{"compound": "La2PtS", "space_group": "No. 166", "method": "PET-OMat-S (machine-learned potential)", "incompressibility [GPa]": 63}
{"compound": "Ba2O6PdZr", "space_group": "No. 225", "method": "MACE-MPA-0+D3(BJ) (machine-learned potential)", "incompressibility [GPa]": 141}
{"compound": "AgGaMg2Se4", "space_group": "No. 121", "method": "PBEsol", "incompressibility [GPa]": 53}
{"compound": "H6K2O6Si", "space_group": "No. 148", "method": "MACE-MPA-0 (machine-learned potential)", "incompressibility [GPa]": 34}
{"compound": "BaGa2O4", "space_group": "No. 4", "method": "PBEsol", "incompressibility [GPa]": 75}
{"compound": "Al3Ga2InSb6", "space_group": "No. 156", "method": "PBEsol", "incompressibility [GPa]": 50}
{"compound": "N2O2Se3", "space_group": "No. 15", "method": "r²SCAN+D3(BJ)", "incompressibility [GPa]": 16}
{"compound": "GaNaRh", "space_group": "No. 129", "method": "PBEsol", "incompressibility [GPa]": 36}
{"compound": "CaCoH6Li", "space_group": "No. 216", "method": "MACE-MPA-0 (machine-learned potential)", "incompressibility [GPa]": 51}
{"compound": "InAl2As2Bi", "space_group": "P3m1", "method": "PBEsol", "incompressibility [GPa]": 55}
{"compound": "CuTa3Zn2", "space_group": "No. 123", "method": "PBEsol", "incompressibility [GPa]": 182}
{"compound": "Ga4InP5", "space_group": "No. 82", "method": "PET-OMAD-S (machine-learned potential)", "incompressibility [GPa]": 76}
{"compound": "Al2CuPtRu2", "space_group": "No. 5", "method": "PBEsol", "incompressibility [GPa]": 219}
{"compound": "LiNa2Sb", "space_group": "No. 216", "method": "HSE06", "incompressibility [GPa]": 27}
{"compound": "Cd2Mg2S3Se", "space_group": "No. 160", "method": "PBEsol", "incompressibility [GPa]": 56}
{"compound": "Al3As3In2P2", "space_group": "No. 160", "method": "PET-OMat-S (machine-learned potential)", "incompressibility [GPa]": 64}
{"compound": "Ga3AlAsSb2P", "space_group": "Pm", "method": "PET-MAD-S 1.6 (machine-learned potential)", "incompressibility [GPa]": 60}
{"compound": "Hg2MgSe4Zn", "space_group": "No. 160", "method": "HISS", "incompressibility [GPa]": 57}
{"compound": "La2SSeTe", "space_group": "No. 10", "method": "PET-OMat-S+D3(BJ) (machine-learned potential)", "incompressibility [GPa]": 28}
{"compound": "AsB2Bi3Ga2", "space_group": "No. 5", "method": "PBEsol", "incompressibility [GPa]": 65}
{"compound": "GaO3Sc", "space_group": "No. 54", "method": "MACE-MPA-0+D3(BJ) (machine-learned potential)", "incompressibility [GPa]": 117}
{"compound": "MgY2Zn", "space_group": "No. 123", "method": "vdW-DF2", "incompressibility [GPa]": 46}
{"compound": "Al2Ga2Sb3P", "space_group": "Cmm2", "method": "optB88-vdW", "incompressibility [GPa]": 52}
{"compound": "Ca4Pd4ZnAg", "space_group": "C2/m", "method": "PBEsol", "incompressibility [GPa]": 72}